Simulation summary

binary-encounter-Bethe (BEB) theory on Hartree-Fock orbitals with an ωB97M-V threshold predicts that gaseous GaMe3(OH2) (name: aquatrimethylgallium) (remark: not checked against measurements) has a peak electron-impact total ionization cross section (TICS) of 14.6 Å² and an energy of the electron-impact ionisation cross-section maximum of 76 eV.